First-principles data

crystal; space group; system; functional; remark; result; measured
γ-lithium metaaluminate; -; (0 0 1) surface plane, film 6.3 angstroms in thickness; PW91; doubtful: it includes the strain energy of another functional's geometry; surface energy σ 1.6 J/m2; -
hexagonal TiSiC2; P6_3mc; Nb_Ti center, 1 of 8 replaced; DFT-PBEsol; -; "a-axis lattice constant 3.217 Å; c 10.39 Å; average distance from the dopant site to its 4 nearest neighbors 2.029 Å; change in average atomic volume 0.778 %"; -
tetragonal Ru2Al3; I4/mmm; (0 0 1) surface plane, film 14.3 angstroms in thickness; DFT-PBEsol; -; electron work function 3.3 eV; -
TiSnS4; -; 2D form; LAK; -; computed energy band gap 0.7 eV; -
SnO2; Pbca; neutral Sn interstitial, 48-atom cell, Sn-rich; DFT-PBEsol; -; ΔE_f 4.3 eV; -
In3GaSe3S; Cm; sheet, 1 layer; r²SCAN+D3(BJ); doubtful; directionally averaged hole effective mass (harmonic mean) 6.253 m_e; -
cubic RbW2O6; Fm-3m; -; DFT-PBEsol; doubtful; electronic DOS in a window of about ±0.4 eV centered on the Fermi energy 0.133 states/eV per atom; -
trigonal ordered Sn0.25Si0.25Ge0.5; P3m1; (11-20) surface plane, slab thickness 8.2 Å, H-passivated; DFT (LDA); doubtful: it includes the strain energy of another functional's geometry; surface energy referenced to the bulk and molecular H2 0.081 J/m2; -
cubic Y4P2Se3; P-43m; -; PET-MAD-S 1.6 (machine-learned potential); -; compression modulus 48 GPa; -
β′-AgZn; Pm-3m; -; AM05; -; electronic DOS in a window of about ±0.4 eV centered on the Fermi energy 0.227 states/eV per atom; -
tetragonal ordered Hf0.75Zr0.25O2; P-42m; Vac_Hf⁰ center (site 2 of 2), 24-site supercell; DFT-PBEsol; -; "computed largest eigenvalue gap in the neighborhood of the Fermi level 3.134 eV; computed electronic gap between occupied and empty levels 0.145 eV"; -
hexagonal zinc telluride (ZnTe); P6_422; (11-20) surface plane, film 7.8 angstroms in thickness; DFT-HSE06; -; ionization potential 4.8 eV; ZnTe (F-43m): ionisation energy = 5.79 eV
rhombohedral rhenium(VI) oxide (ReO3); R-3m; -; DFT (LDA); -; mass per unit volume 7.374 g/cm^3; ReO3 (Pm-3m): density = 7.43 g/cm³
BaSrBi6; P4/mmm; -; DFT-r2SCAN; doubtful: it includes the strain energy of another functional's geometry; formation energy per atom -0.5 eV per atom; -
cubic Zr4Co4Bi3Sb; P-43m; -; DFT-PBE; -; electron band mass 1.66 m_e; -
trigonal NbMoCN; P3m1; Cl_C center, 1 of 9 replaced; DFT-PBE; -; "a-axis lattice constant 2.996 Å; c 5.558 Å; average distance from the dopant site to its 6 nearest neighbors 2.383 Å; change in average atomic volume 2.677 %"; -
trigonal Au2Cu; P-3m1; (0001) surface plane, film 20.1 angstroms in thickness; WC; doubtful: it includes the strain energy of another functional's geometry; surface energy σ 0.8 J/m2; -
orthorhombic TiNbSi4; F222; (1 1 0) surface plane, film 6.2 angstroms in thickness; DFT-PBE; -; electron work function 4.2 eV; -
tetragonal Cd2ZrO4; I4_1/amd; N_O center, 1 of 16 replaced; DFT-PBE; -; substitution energy 4.9 eV; -
trigonal MgZnSSe; P3m1; (11-20) surface plane, film 8.1 angstroms in thickness; revPBE+D3(BJ); doubtful: it includes the strain energy of another functional's geometry; surface energy σ 0.6 J/m2; -
α-quartz SiO2; P3121; (0001) surface, 5.5 Å film; DFT-PBE; -; ionization potential 8.2 eV; SiO2 (amorphous): ionisation energy = 9.4 eV
Pb2AlNbO6; P4/mmm; -; HSE06@PBE; -; computed energy band gap 2.4 eV; -
rhombohedral CdSnSb2; R3m; -; DFT-PBE; without LO-TO splitting; highest phonon wavenumber at q = 0 (without LO–TO splitting) 174 1/cm; -
rhombohedral SnSb2S2Te2; R3m; 2D form, 1-layer slab; rev-vdW-DF2; -; "average nearest-neighbour interatomic distance 2.885 Å; thickness between the outermost atoms 10.29 Å; a-axis lattice constant 4.149 Å"; -